First-principles data

binary-encounter-Bethe (BEB) theory on Hartree-Fock orbitals with an ωB97M-V threshold gives gaseous TiCpH2 (name: (cyclopentadienyl)dihydridotitanium) (remark: not checked against measurements) an electron-impact ionization rate coefficient (Maxwellian electrons, kT = 2 eV) of 6.1e-16 m³/s, an electron-impact ionization rate coefficient (Maxwellian electrons, kT = 3 eV) of 4.2e-15 m³/s, an electron-impact ionization rate coefficient (Maxwellian electrons, kT = 5 eV) of 2.4e-14 m³/s and an electron-impact ionization rate coefficient (Maxwellian electrons, kT = 10 eV) of 1.1e-13 m³/s.
binary-encounter-Bethe (BEB) theory on Hartree-Fock orbitals with an ωB97M-V threshold gives gaseous P(SiMe3)Cl2 (name: dichloro(trimethylsilyl)phosphine) (remark: not checked against measurements) an electron-impact ionization rate coefficient (Maxwellian electrons, kT = 2 eV) of 5.4e-16 m³/s, an electron-impact ionization rate coefficient (Maxwellian electrons, kT = 3 eV) of 4.2e-15 m³/s, an electron-impact ionization rate coefficient (Maxwellian electrons, kT = 5 eV) of 2.8e-14 m³/s and an electron-impact ionization rate coefficient (Maxwellian electrons, kT = 10 eV) of 1.5e-13 m³/s.
binary-encounter-Bethe (BEB) theory on G0W0 levels//ωB97X-D3(BJ) predicts that gaseous TaF5(AsH3) (name: (arsine)pentafluorotantalum) (remark: not checked against measurements) has an electron-impact ionization rate coefficient (Maxwellian electrons, kT = 2 eV) of 7.5e-17 m³/s, an electron-impact ionization rate coefficient (Maxwellian electrons, kT = 3 eV) of 1e-15 m³/s, an electron-impact ionization rate coefficient (Maxwellian electrons, kT = 5 eV) of 9.9e-15 m³/s and an electron-impact ionization rate coefficient (Maxwellian electrons, kT = 10 eV) of 6.9e-14 m³/s.
binary-encounter-Bethe (BEB) theory on Hartree-Fock orbitals with an ωB97M-V threshold predicts that gaseous IrO2 (name: iridium dioxide) (remark: not checked against measurements; its ionization threshold is unsure) has an electron-impact ionization rate coefficient (Maxwellian electrons, kT = 2 eV) of 7.8e-17 m³/s and an electron-impact ionization rate coefficient (Maxwellian electrons, kT = 3 eV) of 8.4e-16 m³/s.
binary-encounter-Bethe (BEB) theory on G0W0 levels//ωB97X-D3(BJ) predicts that gaseous GeH3(tBu) (name: (tert-butyl)germane) (remark: not checked against measurements) has an electron-impact ionization rate coefficient (Maxwellian electrons, kT = 2 eV) of 3.2e-16 m³/s, an electron-impact ionization rate coefficient (Maxwellian electrons, kT = 3 eV) of 3e-15 m³/s, an electron-impact ionization rate coefficient (Maxwellian electrons, kT = 5 eV) of 2.1e-14 m³/s and an electron-impact ionization rate coefficient (Maxwellian electrons, kT = 10 eV) of 1.2e-13 m³/s.
binary-encounter-Bethe (BEB) theory on G0W0 levels//ωB97X-D3(BJ) gives gaseous TaCl4(OMe) (name: tetrachloro(methoxo)tantalum) (remark: not checked against measurements) an electron-impact ionization rate coefficient (Maxwellian electrons, kT = 2 eV) of 3.9e-16 m³/s, an electron-impact ionization rate coefficient (Maxwellian electrons, kT = 3 eV) of 3.9e-15 m³/s, an electron-impact ionization rate coefficient (Maxwellian electrons, kT = 5 eV) of 2.8e-14 m³/s and an electron-impact ionization rate coefficient (Maxwellian electrons, kT = 10 eV) of 1.6e-13 m³/s.
binary-encounter-Bethe (BEB) theory on G0W0 levels//ωB97X-D3(BJ) predicts that gaseous P(SH)2 (name: bis(sulfanyl)phosphorus) (remark: not checked against measurements) has an electron-impact ionization rate coefficient (Maxwellian electrons, kT = 2 eV) of 7.1e-16 m³/s, an electron-impact ionization rate coefficient (Maxwellian electrons, kT = 3 eV) of 4.6e-15 m³/s, an electron-impact ionization rate coefficient (Maxwellian electrons, kT = 5 eV) of 2.4e-14 m³/s and an electron-impact ionization rate coefficient (Maxwellian electrons, kT = 10 eV) of 1.1e-13 m³/s.
binary-encounter-Bethe (BEB) theory on G0W0 levels//ωB97X-D3(BJ) predicts that gaseous TiCp(NH2)2 (name: diamido(cyclopentadienyl)titanium) (remark: not checked against measurements) has an electron-impact ionization rate coefficient (Maxwellian electrons, kT = 2 eV) of 1.2e-15 m³/s, an electron-impact ionization rate coefficient (Maxwellian electrons, kT = 3 eV) of 7.1e-15 m³/s, an electron-impact ionization rate coefficient (Maxwellian electrons, kT = 5 eV) of 3.8e-14 m³/s and an electron-impact ionization rate coefficient (Maxwellian electrons, kT = 10 eV) of 1.7e-13 m³/s.
binary-encounter-Bethe (BEB) theory on G0W0 levels//ωB97X-D3(BJ) predicts that gaseous SiHMe2Cl (name: chlorodimethylsilane) (remark: not checked against measurements) has an electron-impact ionization rate coefficient (Maxwellian electrons, kT = 2 eV) of 2.1e-16 m³/s, an electron-impact ionization rate coefficient (Maxwellian electrons, kT = 3 eV) of 2.2e-15 m³/s, an electron-impact ionization rate coefficient (Maxwellian electrons, kT = 5 eV) of 1.6e-14 m³/s and an electron-impact ionization rate coefficient (Maxwellian electrons, kT = 10 eV) of 9.2e-14 m³/s.
binary-encounter-Bethe (BEB) theory on G0W0 levels//ωB97X-D3(BJ) gives gaseous RuO2F (name: fluorodioxoruthenium) (remark: not checked against measurements) an electron-impact ionization rate coefficient (Maxwellian electrons, kT = 2 eV) of 9e-17 m³/s, an electron-impact ionization rate coefficient (Maxwellian electrons, kT = 3 eV) of 9.4e-16 m³/s, an electron-impact ionization rate coefficient (Maxwellian electrons, kT = 5 eV) of 7.6e-15 m³/s and an electron-impact ionization rate coefficient (Maxwellian electrons, kT = 10 eV) of 4.7e-14 m³/s.
binary-encounter-Bethe (BEB) theory on G0W0 levels//ωB97X-D3(BJ) predicts that gaseous WOCl4(NCMe) (name: (acetonitrile)tetrachlorooxotungsten) (remark: not checked against measurements) has an electron-impact ionization rate coefficient (Maxwellian electrons, kT = 2 eV) of 5.3e-16 m³/s, an electron-impact ionization rate coefficient (Maxwellian electrons, kT = 3 eV) of 4.9e-15 m³/s, an electron-impact ionization rate coefficient (Maxwellian electrons, kT = 5 eV) of 3.5e-14 m³/s and an electron-impact ionization rate coefficient (Maxwellian electrons, kT = 10 eV) of 1.8e-13 m³/s.
binary-encounter-Bethe (BEB) theory on G0W0 levels//ωB97X-D3(BJ) gives gaseous PH2(OSiMe3) (name: (trimethylsiloxy)phosphine) (remark: not checked against measurements) an electron-impact ionization rate coefficient (Maxwellian electrons, kT = 2 eV) of 4e-16 m³/s, an electron-impact ionization rate coefficient (Maxwellian electrons, kT = 3 eV) of 3.5e-15 m³/s, an electron-impact ionization rate coefficient (Maxwellian electrons, kT = 5 eV) of 2.4e-14 m³/s and an electron-impact ionization rate coefficient (Maxwellian electrons, kT = 10 eV) of 1.3e-13 m³/s.
binary-encounter-Bethe (BEB) theory on G0W0 levels//ωB97X-D3(BJ) predicts that gaseous GaF3(thf) (name: trifluoro(tetrahydrofuran)gallium) (remark: not checked against measurements) has an electron-impact ionization rate coefficient (Maxwellian electrons, kT = 2 eV) of 1e-16 m³/s, an electron-impact ionization rate coefficient (Maxwellian electrons, kT = 3 eV) of 1.3e-15 m³/s, an electron-impact ionization rate coefficient (Maxwellian electrons, kT = 5 eV) of 1.3e-14 m³/s and an electron-impact ionization rate coefficient (Maxwellian electrons, kT = 10 eV) of 8.8e-14 m³/s.
binary-encounter-Bethe (BEB) theory on G0W0 levels//ωB97X-D3(BJ) gives gaseous Mn(OH)(acac) (name: (acetylacetonato)(hydroxo)manganese) (remark: not checked against measurements) an electron-impact ionization rate coefficient (Maxwellian electrons, kT = 2 eV) of 5e-16 m³/s, an electron-impact ionization rate coefficient (Maxwellian electrons, kT = 3 eV) of 3.9e-15 m³/s, an electron-impact ionization rate coefficient (Maxwellian electrons, kT = 5 eV) of 2.5e-14 m³/s and an electron-impact ionization rate coefficient (Maxwellian electrons, kT = 10 eV) of 1.4e-13 m³/s.
binary-encounter-Bethe (BEB) theory on G0W0 levels//ωB97X-D3(BJ) gives gaseous Se(NMe2) (name: (dimethylamido)selenium) (remark: not checked against measurements) an electron-impact ionization rate coefficient (Maxwellian electrons, kT = 2 eV) of 8.1e-16 m³/s, an electron-impact ionization rate coefficient (Maxwellian electrons, kT = 3 eV) of 4.8e-15 m³/s, an electron-impact ionization rate coefficient (Maxwellian electrons, kT = 5 eV) of 2.4e-14 m³/s and an electron-impact ionization rate coefficient (Maxwellian electrons, kT = 10 eV) of 1e-13 m³/s.
binary-encounter-Bethe (BEB) theory on G0W0 levels//ωB97X-D3(BJ) predicts that gaseous ReCl3 (name: rhenium trichloride) (remark: not checked against measurements) has an electron-impact ionization rate coefficient (Maxwellian electrons, kT = 2 eV) of 4e-16 m³/s, an electron-impact ionization rate coefficient (Maxwellian electrons, kT = 3 eV) of 3.4e-15 m³/s, an electron-impact ionization rate coefficient (Maxwellian electrons, kT = 5 eV) of 2.3e-14 m³/s and an electron-impact ionization rate coefficient (Maxwellian electrons, kT = 10 eV) of 1.2e-13 m³/s.
binary-encounter-Bethe (BEB) theory on G0W0 levels//ωB97X-D3(BJ) predicts that gaseous SnCl3(SMe) (name: trichloro(methanethiolato)tin) (remark: not checked against measurements) has an electron-impact ionization rate coefficient (Maxwellian electrons, kT = 2 eV) of 4.2e-16 m³/s, an electron-impact ionization rate coefficient (Maxwellian electrons, kT = 3 eV) of 3.9e-15 m³/s, an electron-impact ionization rate coefficient (Maxwellian electrons, kT = 5 eV) of 2.8e-14 m³/s and an electron-impact ionization rate coefficient (Maxwellian electrons, kT = 10 eV) of 1.5e-13 m³/s.